PBEsol gives the band of the umbrella of CH3 bonded to Si (3 modes per cell) at the reacting site after the step SiMe3(NMe2) → SiMe3* + NMe2* on bare (10-10) surface of GaN (1.0 nm² surface cell) (remark: not checked against measurements; the product may have lower forms) an IR band intensity per simulation cell (electric field along the surface normal) of 21 km/mol.
HSE06 on r2SCAN+rVV10 geometries predicts that antipolar orthorhombic (Pbca) ZrO2 with Y on 3.12% of the cation sites and Cl on 1.56% of the anion sites (stress-free, one quasi-random Zr31YO63Cl cell) (remark: not checked against measurements) has a calculated band-gap energy (counting any defect levels) of 5.40 eV.
r2SCAN-D4//ωB97X-D3(BJ) predicts that the gas-phase dissociative ionization e⁻ + SnCl3(hfac) → SnCl3⁺ + hfac + 2 e⁻ (hfac: hexafluoroacetylacetonato) (remark: not checked against measurements) has a minimum energy thermochemically required for the reaction at 0 K of 11.72 eV.
PBEsol predicts that Zn_3 on clean distorted-cubic TaN(100) (unreacted with the surface) (remark: the same calculation in r2SCAN+rVV10 missed its lab check; a soft, vacancy-free slab, unlike the real crystal) has a ΔE(upright or heaped − flat-lying) of 0.63 eV.
r2SCAN ΔSCF on r2SCAN+rVV10 geometries gives an O atom (in C2H4O; bonded to C, and to Ti of the surface) of reacted MeCHO (turned into C2H5O2 (with OH from the slab, on Ti)) on hydroxylated anatase TiO2(001), with 4.7 terminal OH per nm² (coverage 0.78 per nm²) (remark: not checked against measurements; the real surface's full reconstruction is left out; other products may be lower) a core-level O 1s binding-energy shift (relative to O bonded to C in gaseous MeCHO) of -1.94 eV, an initial-state part of the O 1s shift (relative to O bonded to C in gaseous MeCHO) of 0.77 eV and a final-state (screening) part of the O 1s shift (relative to O bonded to C in gaseous MeCHO) of -2.71 eV.
ωB97M-V/SMD//B3LYP-D4 predicts that aqueous HF2⁻ etching of the Si–Si bond in SiF3-SiH2PH2, a cluster model of P-doped Si (with 3 extra explicit water molecules and 1 M etchant, via an associative route) (remark: this method missed its lab check) has an Eel(product complex) − Eel(separated reactants) of -225.2 kJ/mol.
r2SCAN ΔSCF on r2SCAN+rVV10 geometries predicts that a Cl atom (bonded to H, and to Hf of the surface; donating an H bond to F) of intact adsorbed HCl on amorphous HfO2 with 6.7 F per nm² (coverage 0.84 per nm²) (remark: not checked against measurements; one small patch, and a learned potential made the glass; the surface is metastable, as it has a lower form; at best metastable, as a reacted form is lower) has a Cl 2p3/2 binding energy shift relative to Cl bonded to H in gas-phase HCl of -0.43 eV, an initial-state contribution to the Cl 2p3/2 core-level shift relative to Cl bonded to H in gas-phase HCl of 1.23 eV and a core-hole screening part of the Cl 2p3/2 CLS relative to Cl bonded to H in an isolated HCl molecule of -1.66 eV.
binary-encounter-Bethe (BEB) theory on G0W0 levels//ωB97X-D3(BJ) gives gaseous VO(OiPr)2 (name: diisopropoxooxovanadium) (remark: not checked against measurements) a Maxwellian-averaged ionization rate coefficient at an electron temperature of 2 eV of 4.3e-16 m³/s, a Maxwellian-averaged ionization rate coefficient at an electron temperature of 3 eV of 4e-15 m³/s, a Maxwellian-averaged ionization rate coefficient at an electron temperature of 5 eV of 2.9e-14 m³/s and a Maxwellian-averaged ionization rate coefficient at an electron temperature of 10 eV of 1.6e-13 m³/s.
PBEsol on HSE06 geometries gives Ni_Si in zinc-blende Si0.5Ge0.5 (an ordered alloy, charge -2, spin 1, about C3v symmetry, nucleus: Si with 4 Ge at 2.38 to 2.41 Å, 4.02 Å from the atom with the most spin, mean of 3 alike) (remark: not a gapped ground state in this method; rough, as it's sensitive to the k-mesh; the isotropic part lacks core polarization) an isotropic part of the ²⁹Si hyperfine tensor of -5.89 MHz and a ²⁹Si anisotropic HFCC A_aniso (A∥ = A_iso + 2A_aniso) of -1.43 MHz.
r2SCAN+rVV10 on r2SCAN geometries predicts that the recoil ejection of Ga from the surface of pristine (110) facet of GaAs (25° off-normal (outward) kick at a random open azimuth on the Ga atom 0.66 Å under the highest atom, 3-fold Ga-As bonded to the surface, 1.35 nm² surface cell at 0 K) (remark: not checked against measurements) has an energy cost of removing a neutral gallium atom with all atomic positions fixed of 5.96 eV.
rev-vdW-DF2//r2SCAN+rVV10 gives Pd(111) + 7.6 Br/nm² (adsorbed on the bare surface) (0.79 nm² supercell) (remark: a rebuilt layer, which a real surface needn't reach; its electronic state is in doubt; r2SCAN+rVV10 missed its lab check on level shifts; r2SCAN+rVV10's magnetism here may be an artefact) a work function Φ of 5.50 eV and a work function change relative to the unmodified surface of 0.00 eV.
RPBE//rev-vdW-DF2 predicts that the reaction Ru(C2H5)Cp(CO)2* → Ru(C2H5)Cp(CO)* + CO* on Ru(0001) precovered with 5.0 O per nm² (supercell area of 1.59 nm²) (remark: the reactant is unbound in this method, so this means little) has an activation energy (Ea) relative to the adsorbed reactant state of 0.03 eV.
HSE06+D3(BJ) gives the O-centered Al₂O dangling bond near the monolayer MoS2–amorphous Al2O3 interface after H addition (distance from interface 1 into the amorphous Al2O3: 1.3 Å) (remark: one site in one model; a lower structure may be missing; not checked against measurements) a binding energy of H relative to a free H atom (positive if bound), charge state 0 before and after binding of 5.11 eV.
PBEsol on HSE06 geometries gives Cl on O's site next to Ga on Al's site in α-Al2O3 [R-3c] (charge +2, spin 1/2, about C1 symmetry, nucleus: O with 3 Al at 1.87 to 2.04 Å and 1 Ga at 2.11 Å, 2.64 Å from the atom with the most spin) a ¹⁷O A_iso of -2.55 MHz, an anisotropic ¹⁷O hyperfine coupling constant b (A∥ = a + 2b) of -6.15 MHz and a spin density integrated over the atom's Voronoi cell of 0.036 electrons.
HSE06 + transition-state theory with r2SCAN prefactors gives interstitial H in amorphous In-Ge oxide (In:Ge = 5:1) (155-atom sample no. 4) (remark: a learned potential made the glass; the activation energy is too high, to judge by measurements on In-Ga-Zn oxides) a diffusion activation energy of the defect (charge state +1, 100–400 °C) of 1.11 eV and a log10 of the Arrhenius prefactor of the diffusivity in cm²/s for charge +1 between 100 and 400 °C of -1.9.
r2SCAN gives an O atom (bonded to 2 Ga and 2 Zn at 1.92 to 2.09 Å) in Ga-Zn-O in the amorphous phase (Ga:Zn at. ratio 1:1) (undefected host, quenched structure no. 8) (remark: such values missed their lab check; a learned potential made the glass) a nuclear quadrupole coupling constant C_Q of ¹⁷O of 3.16 MHz and a ηQ of 0.52.
PBEsol predicts that Sn_Zr at the prismatic ⟨a⟩ edge dislocation in zirconium [P63/mmc] (b = 1/3⟨11-20⟩, line direction [0001], slip plane (1-100), one defect per 10.2 Å of dislocation line) (remark: the same calculation in r2SCAN missed its lab check in other metals) has a defect–dislocation binding energy, positive for attraction of 0.22 eV.
ωB97X-D3(BJ) gives the product complex of the gas-phase protolysis Ta((CH3)3CN)(N(CH3)2)3 + HCOOH → Ta((CH3)3CN)(N(CH3)2)2(HCOO) + HN(CH3)2 (singlet) a H–N distance (bond formed in the reaction) of 1.02 Å and a Mayer bond index of the H-N bond that the reaction creates of 0.94.
rev-vdW-DF2//r2SCAN+rVV10 predicts that the otherwise clean, siloxane-terminated (0001) surface of α-quartz SiO2 at an adsorbed HCl coverage of 7.0 nm⁻² (1.44 nm² supercell) (remark: a rebuilt layer, which a real surface needn't reach) has a vacuum level shift relative to the unmodified surface, referenced to the electrostatic potential deep in the slab of -0.45 eV.
BEEF-vdW on rev-vdW-DF2 geometries gives an ordered monolayer of the phosphonic acid C12H24F3O3P (R-PO(OH)2 → RPO3H* + ½ H2, R = 12,12,12-trifluorododecyl) on bare Al(111) substrate (1-molecule cell, 3.63 molecules/nm²) (remark: not checked against measurements) a bare-substrate work function of 4.29 eV.
r2SCAN gives a Zn atom (bonded to 4 O; 3.41 Å from the defect) at an O vacancy holding one H (charge +1; as H on metal; the missing O was bonded to 2 Ga and 1 Zn; nearest metals Ga at 1.7 Å, Zn at 2.0 Å, Ga at 2.5 Å, Zn at 2.9 Å and Ga at 3.1 Å) in amorphous Ga-Zn oxide (Ga:Zn = 2:1) (remark: such values missed their lab check; a learned potential made the glass; includes a lasting rearrangement of the glass) an electric quadrupole interaction constant C_Q(⁶⁷Zn) of -21.0 MHz and a ηQ of 0.46.
transition-state theory on PBEsol with r2SCAN+rVV10's prefactor gives a single Mg adatom at a close-packed step of Cu(100) (remark: the same calculation in r2SCAN+rVV10 missed its lab check on barriers) a per-path rate constant for hopping along the foot of the step at 25 °C of 1.6e+09 s⁻¹, a per-path rate constant for hopping along the foot of the step at 100 °C of 7.6e+09 s⁻¹, a per-path rate constant for hopping along the foot of the step at 250 °C of 4.5e+10 s⁻¹ and a per-path rate constant for hopping along the foot of the step at 400 °C of 1.2e+11 s⁻¹.
r2SCAN-D4/SMD//B3LYP-D4 gives the aqueous cleavage of the Sc-N bond of ScCl2(H2O)-NHSc(OH)2(H2O) (a cluster model of ScN) by H2O2 (keeping its O-O bond) (with 3 extra explicit water molecules and 1 M etchant, route where the new group first attaches to the metal) (remark: this method missed its lab check; in ωB97M-V/SMD it lies below a neighboring minimum, so is no barrier from that side; includes the metal's uptake of water; the metal may hold too few waters; forms with a further bridge, which can be much lower, were left out) a free energy of the hydrogen-transfer transition state TS2 with respect to the isolated reactants at 25 °C of -104.8 kJ/mol.
RPBE on r2SCAN geometries predicts that an additional sodium atom in the amorphous Ni55W45 matrix (initially placed in the largest voids and relaxed, averaged over sites) (remark: not checked against measurements; a learned potential made the glass) has a solution energy referenced to bulk Na of 2.79 eV and a solution energy at the saddle point of the lowest-barrier hop, relative to bulk Na of 4.46 eV.
rev-vdW-DF2 gives the band of the skeletal bend at C bonded to three C and Ru (mixed with the skeletal bend at CH bonded to two C and Ru; the 3rd highest in wavenumber of 4 such; 2 modes per cell) at the reacting site after the step Ru(EtCp)2 → C14H17Ru* + H* (Ru(EtCp)2 dissociates at a C-H bond of an ethyl's CH3) on Ir(111)-(2×2)-O (fcc hollow, 1/4 ML) (1.0 nm² surface cell) (remark: such values missed their lab check in r2SCAN+rVV10; the product may have lower forms) a harmonic band position averaged over modes with intensities as weights of 579 cm^-1.
PBE0-D3(BJ)/SMD//B3LYP-D4 with no outer waters and a literature proton hydration energy gives the aqueous equilibrium [TeO(C6H4O2)(OH)3]⁻ ⇌ [TeO2(C6H4O2)(OH)2]²⁻ + H⁺ (ligand, in any protonation state: catecholate) (remark: the same calculation in ωB97M-V/SMD missed its lab check; the method's mean absolute error on like measurements is 4.1 log units) a pK_a at 25 °C of 14.3.
r2SCAN gives Al substituting for Mo at the (112)[1-10] symmetric tilt grain boundary in C11b MoSi2 (one solute atom per 0.82 nm²) (remark: not checked against measurements) an E_seg at the most stable segregation site, relative to a substitutional site in bulk MoSi2 (negative if bound) of -1.16 eV.
B3LYP-D4/C-PCM gives the third transition state of the wet etch of SiGe by aqueous F⁻, for cleavage of the Si-Ge bond of the cluster Si(GeH3)(OH)2-GeH3 (2 further explicit waters, etchant at 1 mol/L, associative path; at this point: H transfer) an internuclear distance of the scissile Si–Ge bond to the leaving group of 4.126 Å and a magnitude of the imaginary wavenumber of 1340 cm^-1.
r2SCAN gives a Ga atom (bonded to 5 O; to 6 O without the defect; 3.89 Å from the defect) at an O vacancy (charge +2; the missing O was bonded to 3 Ga; nearest metals Ga at 1.7 Å, Ga at 2.4 Å, Ga at 2.7 Å, Ga at 2.9 Å and Ga at 3.2 Å) in Ga-Zn-O in the amorphous phase (Ga:Zn at. ratio 5:1) (remark: such values missed their lab check; a learned potential made the glass) a ⁷¹Ga QCC (C_Q) of -19.8 MHz and a ηQ of 0.55.
r2SCAN predicts that the 24 Ga atoms in amorphous indium gallium zinc oxide with an atomic ratio of In:Ga:Zn = 3:2:1 (undefected host, quenched structure no. 7) (remark: such values missed their lab check; a learned potential made the glass) has a site-averaged absolute value of C_Q for ⁷¹Ga (all Ga sites) of 16.0 MHz, a mean absolute ⁷¹Ga C_Q of the 14 GaO4 sites of 16.5 MHz and a mean absolute ⁷¹Ga C_Q of the 10 GaO5 sites of 15.2 MHz.
r2SCAN+rVV10 with HSE06 band edges predicts that I_Se in rock-salt lead selenide (chemical potentials referenced to the elemental phases) (remark: not checked against measurements) has a midgap formation energy of 0.31 eV and a stable charge state q at midgap EF of 1 e.
r2SCAN gives B4 Al0.67Sc0.33N with 4.17% P occupancy of the anion site (unstressed, one Al32Sc16P2N46 SQS, +P to −P along the lowest unconstrained path located, 48 f.u. switched) (remark: not checked against measurements) a barrier height for polarization switching of 58.6 meV per formula unit.